First-principles data

compound	space group	functional	shear modulus G [GPa]	E-modulus [GPa]
Ti₂Nb₂CN₃	R3̄m, no. 166	DFT-r2SCAN	186	462